First-principles data

Task: estimate the PET-MAD-S 1.6 (machine-learned potential) result for cubic ordered Sc0.25Al0.75N in Pm-3m.
Answer: Debye temperature (elastic) 1100 K